First-principles data

compound & symmetry & system & method & ionization potential [eV] \\
\hline
LaLi3As2 & P-3m1 & (10-10) slab, 11.2 Å thick layer & HSE06 hybrid DFT & 4.2 \\